At the PBE0-D3(BJ)//ωB97X-D3(BJ) level, the gas-phase ion-pair formation e⁻ + Cu(dmap)2 → Cu(dmap)⁻ + dmap⁺ (rearranged) + e⁻ (dmap: 1-dimethylamino-2-propoxo) (remark: not checked against measurements) shows a thermodynamic threshold energy at 0 K of 8.10 eV.
At the PBE0-D3(BJ)//ωB97X-D3(BJ) level, the gas-phase dissociative electron attachment e⁻ + Mo(cod)(CO)3 → Mo(cod)(CO)2⁻ + CO (cod: 1,5-cyclooctadiene) (remark: not checked against measurements) shows a thermodynamic threshold energy at 0 K of 0.93 eV.
At the r2SCAN-D4//ωB97X-D3(BJ) level, the gas-phase dissociative electron attachment e⁻ + InH3(PMe3) → InH2(PMe3) + H⁻ (remark: not checked against measurements) shows a thermodynamic threshold energy at 0 K of 2.32 eV.
At the PBE0-D3(BJ)//ωB97X-D3(BJ) level, the gas-phase ion-pair formation e⁻ + Ga(C5Me5)Me → Ga(C5Me5)⁺ + CH3⁻ + e⁻ (remark: not checked against measurements; a structure keeps a stray imaginary mode) shows a thermodynamic threshold energy at 0 K of 7.51 eV.
According to r2SCAN-D4//ωB97X-D3(BJ), the MgI⁺ + NH2⁻ channel in the electron-impact ion-pair dissociation of gas-phase MgI(NH2) (remark: not checked against measurements) has a thermodynamic threshold energy at 0 K of 10.28 eV.
According to ωB97M-V//ωB97X-D3(BJ), the gas-phase dissociative electron attachment e⁻ + HfCl2(NMe2)2 → HfCl(NMe2)2⁻ + Cl (remark: not checked against measurements) has a thermodynamic threshold energy at 0 K of 5.07 eV.
At the CCSD(T)//ωB97X-D3(BJ) level, the gas-phase dissociative electron attachment e⁻ + GeMe2(OMe) → GeMe(OMe)⁻ + CH3 (remark: not checked against measurements) shows a thermodynamic threshold energy at 0 K of 1.15 eV.
At the r2SCAN-D4//ωB97X-D3(BJ) level, the reaction TaCl3(NH2)(g) + e⁻ → TaCl3(g) + NH2⁻(g) (remark: not checked against measurements; a ground state's spin is unsure) shows a thermodynamic threshold energy at 0 K of 3.45 eV.
At the r2SCAN-D4//ωB97X-D3(BJ) level, the gas-phase dissociative electron attachment e⁻ + Mo(EtCp)(CO) → Mo(EtCp)⁻ + CO (remark: not checked against measurements) shows a thermodynamic threshold energy at 0 K of 1.42 eV.
At the ωB97M-V//ωB97X-D3(BJ) level, the gas-phase dissociative ionization e⁻ + Hdmap → (CH3)2NCH2CHCH3 + OH⁺ + 2 e⁻ (parent molecule: 1-dimethylamino-2-propanol) shows a thermodynamic threshold energy at 0 K of 17.09 eV.
According to ωB97M-V//ωB97X-D3(BJ), the gas-phase dissociative electron attachment e⁻ + nPrSH → CH3CH2CH2S + H⁻ (parent molecule: 1-propanethiol) (remark: not checked against measurements) has a thermodynamic threshold energy at 0 K of 2.90 eV.
According to r2SCAN-D4//ωB97X-D3(BJ), the gas-phase ion-pair formation e⁻ + MeNH2 → CH3⁺ + NH2⁻ + e⁻ (parent molecule: methylamine) (remark: not checked against measurements) has a thermodynamic threshold energy at 0 K of 12.85 eV.
According to B2GP-PLYP-D3(BJ)//ωB97X-D3(BJ), the gas-phase dissociative electron attachment e⁻ + EtSH → CH3CH2S + H⁻ (parent molecule: ethanethiol) (remark: not checked against measurements) has a thermodynamic threshold energy at 0 K of 3.06 eV.
At the ωB97M-V//ωB97X-D3(BJ) level, the reaction TiCl(NH2)2(g) + e⁻ → TiCl(NH2)⁻(g) + NH2(g) (remark: not checked against measurements) shows a thermodynamic threshold energy at 0 K of 3.09 eV.
According to PBE0-D3(BJ)//ωB97X-D3(BJ), the gas-phase dissociative electron attachment e⁻ + BMe(OtBu) → BMe + OtBu⁻ (remark: not checked against measurements) has a thermodynamic threshold energy at 0 K of 3.23 eV.
According to CCSD(T)//ωB97X-D3(BJ), Cl⁻ production by DEA to gas-phase SiCl2(NH2)2 with SiCl(NH2)2 as the neutral fragment (remark: not checked against measurements) has a thermodynamic threshold energy at 0 K of 1.43 eV.